{"compound": "interstitial oxygen at the asymmetric 35.4° Σ27 grain boundary (1 -4 1)/(-11 -4 5) in face-centred cubic iridium", "system": "position 1 in the MLIP stability order of 123 sites (most stable = 1), coverage of 1.06 solute atoms per nm²", "method": "PBEsol + Landauer transport", "remark": "the same calculation in r2SCAN missed its lab check on pure metals' clean boundaries", "ΔRA relative to the clean boundary [fΩ m²]": 0.030, "area-normalized resistance [fΩ m²]": 0.640, "⟨R⟩ for electrons impinging from the (1 -4 1) grain [%]": 57.1, "⟨R⟩ for electrons impinging from the (-11 -4 5) grain [%]": 56.4, "area-normalized Landauer conductance [×10¹⁵ S/m²]": 0.8867}